At the SCAN level, Cr8MgGa in P-1 (remark: doubtful: it includes the strain energy of another functional's geometry) shows a mixing energy relative to Cr4Mg and Cr4Ga in the I4/m structure of -6.313 meV atom⁻¹.